Simulation summary

monoclinic GdO6Pb2Sb (C2/m) | r²SCAN | electrons per atom (filled shells, Pb 6s) 1.9 | band centre from the valence band top (filled shells, Pb 6s) -5.74 eV | electrons per atom (filled shells, Pb 6p) 0.9 | band centre from the valence band top (filled shells, Pb 6p) -2.85 eV | electrons per atom (filled shells, Gd 5d) 1.3 | band centre from the valence band top (filled shells, Gd 5d) -3.43 eV
rhombohedral Cl6GaK2Np (R3) | r2SCAN+U | other spins edge below the valence band top 1.10 eV | other spins edge above the conduction band bottom 0.72 eV
tetragonal BrIRb (I4/mmm) | r2SCAN+rVV10 | formation energy -1.31 eV/atom
triclinic BaN4 (P-1) | r²SCAN | nearest neighbours (N–N) 1.13 Å | nearest neighbours (Ba–N) 2.74 Å
orthorhombic Ca2Sn3 (Cmce) | r²SCAN | volume 29.6 Å³/atom
monoclinic ordered K0.5Li1.5O (P21/c) | HSE | computed least direct gap 4.79 eV | computed band gap with spin-orbit coupling 4.79 eV
monoclinic F3LiRb (P21/c) | r²SCAN | distance to the next valence band 0.00 eV
ScZr2Rh (P4mm) | r²SCAN | mean Bader charge (Sc) 1.33 e | mean Bader charge (Zr) 0.29 e | mean Bader charge (Rh) -1.92 e
LaCe2Pd4Si4 (Immm) | r²SCAN | states at the Fermi level per eV per atom of its element (La 5d) 0.67 | states at the Fermi level per eV per atom of its element (La 4f) 0.062 | states at the Fermi level per eV per atom of its element (Ce 5d) 0.79 | states at the Fermi level per eV per atom of its element (Ce 4f) 0.97 | states at the Fermi level per eV per atom of its element (Pd 4d) 0.27 | states at the Fermi level per eV per atom of its element (Si 3p) 0.49
orthorhombic AlPt3Rh (Cmcm) | r²SCAN | interband ε2 (0.5 eV) 87 | interband ε2 (0.75 eV) 69 | interband ε2 (1 eV) 56 | interband ε2 (1.25 eV) 49 | interband ε2 (1.5 eV) 41 | interband ε2 (2 eV) 30
trigonal GaLa3Mg2 (P-3m1) | r²SCAN | permittivity at 633 nm (ε1) -2.3 | permittivity at 633 nm (ε2) 23
tetragonal GaMg5Sn (P4/mmm) | r²SCAN | mean interband ε2 from 800 to 2500 nm 24